| compound | space group | theory | enthalpy of formation [eV/atom] |
|---|---|---|---|
| thallium aluminum molybdate (TlAlMo2O8) | P-3m1 | r²SCAN | -2.25 |